DFT results

HSE06-D3//r2SCAN+rVV10 gives adsorbed N2O on an isolated S-deficient MoS2 monolayer, one out of every 16 upper-face S atoms being absent (coverage 0.72 per nm², reacted: split into N2 (unbound) and O (on Mo), 1 N-O bond opened) (remark: not checked against measurements; other products may be lower) a reactive adsorption energy relative to the gas-phase molecule (negative = exothermic) of -4.84 eV.
CCSD(T)//ωB97X-D3(BJ) gives Br⁻ production by DEA to gas-phase SeBr(NH2) with Se(NH2) as the neutral fragment (remark: not checked against measurements) a 0 K thermochemical threshold energy of -1.19 eV.
PBE0-D3(BJ)//ωB97X-D3(BJ) predicts that the dissociative (e,2e) reaction of gas-phase Zr(SiH3)Cl3 leading to neutral Zr(SiH3)Cl2 and the Cl⁺ ion (remark: not checked against measurements) has a 0 K thermochemical threshold energy of 18.07 eV.
rev-vdW-DF2 gives BCl3 adsorbed on Mo(110), with half a layer of O in threefold hollows (2×1) (coverage 0.89 per nm², reacted: split into BCl2 (on Mo and O) and Cl (on Mo), 1 B-Cl bond opened) (remark: not checked against measurements; other products may be lower) a reactive adsorption energy relative to the gas-phase molecule (negative = exothermic) of -2.02 eV.
r2SCAN meta-GGA gives the Σ5 (670)/(9-20)[001] asymmetric tilt grain boundary in fcc Ir a minimum Ir-Ir distance of 2.42 Å.
r2SCAN+rVV10 predicts that the reaction O-H* + Mo(C6H6)2 → O-Mo(C6H6)(C6H6·H)* on amorphous SiO2 surface with an OH density of 4.1 nm⁻² (1.45 nm² supercell) (remark: this method missed its lab check on barriers; a lower path may exist; a structure isn't fully relaxed; one patch of a glass that a learned potential made; the slab has a lower form) has an ETS − E(separated reactants) of 0.00 eV.
r2SCAN-D4//ωB97X-D3(BJ) predicts that gaseous CS2 (name: carbon disulfide) has an IE_ad of 10.02 eV.
PBEsol ΔSCF on r2SCAN geometries predicts that a fluorine atom occupying an oxygen lattice site complexed with a fluorine atom occupying an oxygen lattice site in α-aluminum(III) oxide (R-3c) (charge 0, atom: Al with 4 O at 1.86 to 2.06 Å and 1 F at 2.41 Å, 2.4 Å from the defect) (remark: such values missed their lab check, which had only other elements) has an EB(Al 2p) − EB(Al 2p, perfect crystal) of -1.40 eV.
rev-vdW-DF2//r2SCAN+rVV10 predicts that the etch step (*Si)GeH2(OH) → *Si(OH) + GeH2(g) (GeH2 leaving) on Si(111), with one H on each top Si atom (1.15 nm² cell) (remark: r2SCAN+rVV10 missed its lab check on desorption) has a reaction energy ΔE with the products at infinite separation of 1.48 eV.
DFT (PBEsol) predicts that an aluminum atom occupying a silicon lattice site in ruthenium monosilicide (Pm-3m) (remark: not checked against measurements) has a ΔEf relative to the most stable Al site (Ru-rich limit set by E_f = 0 for a native defect) of 0.00 eV, a ΔEf relative to the most stable Al site (Si-rich limit set by E_f = 0 for a native defect) of 0.00 eV and a formation energy relative to the most stable Al site, at the midpoint of the chemical potential range of 0.00 eV.
ωB97X-D3(BJ) gives the gas-phase abstraction MoCl5 + SiCl3 → MoCl4 + SiCl4 a d(Mo-Cl) for the reacting bond of reactant 1 of 2.28 Å, a first-reactant Mayer bond order for the Mo–Cl bond that undergoes reaction of 1.13 and a net charge on the Mo atom in reactant 1 by Hirshfeld partitioning of 0.65 e.
transition-state theory on r2SCAN on r2SCAN+rVV10 geometries gives one HF molecule in amorphous SiCN:H with a hydrogen content of 21 at.% (simulation cell Si46N32C26H28) (remark: not checked against measurements; the glass is a bond-switching model; for the intact gas, which may also react with the glass; may be too low, as a cell with no path isn't counted; uncertain by an order of magnitude or more; a real film may be far more permeable; in some cells the gas reacts beyond the saddle, or one of the path's saddles is unconfirmed, so the barrier may be too low) a log10 P (P in mol m⁻¹ s⁻¹ Pa⁻¹, dilute gas, 200 °C, median of 3 cells) of -20.4 and a log10 P (P in mol m⁻¹ s⁻¹ Pa⁻¹, dilute gas, 400 °C, median of 3 cells) of -18.7.
DFT (PBEsol) gives anti-site disordering in dipalladium silicide (P-62m) (long-range atomic order 0.50, ordered limit 1, random limit 0) (remark: the lattice partly rebuilt itself on relaxing; a cell changed shape, which a film might not allow) a typical nearest-neighbor distance d(Si–Si) of 2.86 Å, a typical distance d(Si–Pd) to the closest Pd atom of 2.36 Å and a typical nearest-neighbor distance d(Pd–Pd) of 2.74 Å.
DFT-LDA gives wurtzite GaN with Y on 8.33% of the cation sites ((0001) film at +1% biaxial strain, one quasi-random Ga44Y4N48 cell, single domain) (remark: not checked against measurements) an e33 of 1.34 C/m², an e31 of -0.46 C/m², an e15 of -0.28 C/m² and an e31,f of -0.91 C/m².
DFT (PBEsol) gives m-phase ZrO2 with P21/c symmetry (εxx = εyy = 0% referred to the polar phase's (011) plane, this phase's own lowest-energy orientation) (remark: not checked against measurements) a calculated electronic band gap of 3.90 eV.
DFT (PBEsol) predicts that the 180° domain wall on (010) in polar orthorhombic (Pca21) HfO2 (Pbca-like wall (tetragonal pattern reversed, polar layers in register), -2% biaxial strain across the polar axis) (remark: not checked against measurements; a lower form on the path isn't counted) has an EDW of -68.5 mJ/m² and a collective domain-wall motion barrier (one step, O crossing the cation plane) of 210.4 mJ/m².